Within rev-vdW-DF2, Ni(dmap)2 adsorbed on Ni/Si-terminated NiSi(111) precovered with 3.9 I per nm² (1.54 nm² cell, dmap: 1-dimethylamino-2-propoxide) is found to have a shortest bond from adsorbate Ni to surface Si of 2.16 Å, a shortest bond from adsorbate Ni to surface Ni of 2.67 Å, a shortest bond from adsorbate O to surface Si of 1.66 Å, a longest C-C bond length within the adsorbate of 1.54 Å, a Ni-O bond length within the adsorbate of 2.19 Å and a longest C-O bond length within the adsorbate of 1.47 Å.